According to PBE+D3(BJ), an ultrathin sheet of S₂Se₃Sn₃Te in Cm (1 layer) has a density of states within about 0.2 eV of the Fermi level of 0.163 states/eV per atom.
At the SevenNet-0 (machine-learned potential) level, neutral Te on the S site in CuGaSTe in R3m (28-atom cell, from the pure elements) shows a formation energy of 0.3 eV.